Simulation summary

## FeGa3 in P42/mnm, (001) plane strained biaxially by -1%
r2SCAN meta-GGA results
strain normal to the (001) plane: 0.976 %

## Mg2O3Zn in I4/mmm, (001) plane strained biaxially by -1.6%
DFT (PBEsol) results
strain normal to the (001) plane: 1.326 %

## rutile HfO2 in P42/mnm, (001) plane strained biaxially by +1.5%
DFT (PBE) results
strain normal to the (001) plane: -0.867 %

## TiWCo6 in P4/mmm, +2.25% biaxial strain in the (001) plane
DFT (PBE) results
strain normal to the (001) plane: -2.098 %

## GeSi2Sn in P-4m2, (001) plane strained biaxially by -0.75%
DFT (PBE) results
strain normal to the (001) plane: 0.577 %

## N3NbTi2 in I4/mmm, (001) plane strained biaxially by +2.25%
r2SCAN meta-GGA results
strain normal to the (001) plane: -0.953 %

## BaSrTi2O6 in I4mm, -2.4% biaxial strain in the (001) plane
r2SCAN meta-GGA results
strain normal to the (001) plane: 3.592 %

## tetragonal zircon BiO4V, (001) plane strained biaxially by +1.2%
DFT (PBE) results
strain normal to the (001) plane: -0.716 %

## tetragonal Mn2Sb in P4/nmm, (001) plane strained biaxially by -0.8%
DFT (PBE) results
strain normal to the (001) plane: 0.494 %

## As3Ga2In in I-4m2, (001) plane strained biaxially by -1.6%
DFT (PBEsol) results
strain normal to the (001) plane: 1.497 %

## CdFeTe2 in P-4m2, (001) plane strained biaxially by +1%
DFT (PBE) results
strain normal to the (001) plane: -1.364 %

## Ba8H2OSb4 in I4/mmm, (001) plane strained biaxially by -2.4%
DFT (PBEsol) results
strain normal to the (001) plane: 1.215 %

## NbO4V in I-4m2, (001) plane strained biaxially by +0.5%
DFT (PBEsol) results
strain normal to the (001) plane: -0.963 %

## MnAu2 in I4/mmm, +1.6% biaxial strain in the (001) plane
DFT (PBEsol) results
strain normal to the (001) plane: -1.911 %

## rutile IrO2, (001) plane strained biaxially by -0.75%
DFT (PBEsol) results
strain normal to the (001) plane: 0.490 %

## Mn3Co2Ni in P4/mmm, +1.6% biaxial strain in the (001) plane
DFT (PBE) results
strain normal to the (001) plane: -1.524 %